Calculated properties

When the (001) surface of Ir (Fm-3m) is measured, the work function is 5.67 eV (fcc, single crystal, (001) face). At the DFT-PBEsol level, the (001) fcc Ir surface (17.3 Å thick layer) shows a vacuum work function of 5.66 eV.

At the DFT-PBEsol level, a (001) film of ScSe (about 8 Å thick) shows a vacuum work function of 3.04 eV.

According to DFT (LDA), the (001) surface of CdO (space group Fm-3m) (18.8 Å film) (remark: doubtful) has a vacuum work function of 5.31 eV.

At the DFT-PBE level, the (001) surface of CoCu2 (space group I4/mmm) (16.8 Å film) shows a vacuum work function of 4.56 eV.

At the DFT-PBEsol level, the (11-20) hexagonal W2CSi surface (space group P-6m2, No. 187) (5.9 Å thick layer) shows a vacuum work function of 4.39 eV.

At the DFT-PBE level, the (111) L12 Cu3Pd surface (space group Pm-3m, No. 221) (8.6 Å thick layer) shows a vacuum work function of 4.80 eV.

According to DFT-PBEsol, the (101) surface of theta-Al2Cu (space group I4/mcm) (7.5 Å film) has a vacuum work function of 4.50 eV.

At the DFT-PBEsol level, an In dopant on a Sn site (In_Sn) in a sheet of SnO (with 5.56% indium) shows a vacuum work function of 4.80 eV.

At the DFT-r2SCAN level, the (001) surface of Ti2Ag (space group I4/mmm) (5.9 Å film) shows a vacuum work function of 4.08 eV.

At the DFT-PBEsol level, an ultrathin sheet of FeSe shows a vacuum work function of 4.37 eV.

According to DFT-r2SCAN, the (100) orthorhombic Ni2Y2Ge surface (space group Immm, No. 71) (6.1 Å thick layer) has a vacuum work function of 3.43 eV.

At the DFT-PBE level, the (0001) trigonal Ga3Pt2 surface (space group P-3m1, No. 164) (15.8 Å thick layer) shows a vacuum work function of 4.41 eV.

When TiSi2 (Fddd) is measured, the work function is 3.95 eV. According to DFT-PBEsol, the (001) C49 TiSi2 surface (space group Cmcm, No. 63) (8.9 Å thick layer) has a vacuum work function of 4.55 eV.

At the optB86b-vdW level, the (110) cubic Ga2IrLi surface (space group Fm-3m, No. 225) (8.5 Å thick layer) shows a vacuum work function of 4.43 eV.

At the DFT-PBE level, the (110) tetragonal PdCoFe2 surface (space group P4/mmm, No. 123) (5.8 Å thick layer) shows a vacuum work function of 4.71 eV.

According to WC, the (110) orthorhombic TaScGe4 surface (space group F222, No. 22) (8.8 Å thick layer) has a vacuum work function of 4.05 eV.